CsCl-type ScRh, r2SCAN structure
functional: HSE06 + Boltzmann transport with a constant relaxation time
remark: the same calculation in r2SCAN missed its lab check on Hall coefficients for a constant mean free path
ordinary weak-field Hall coefficient at 295 K (negative if electron-like): 4.28 ×10⁻¹⁰ m³/C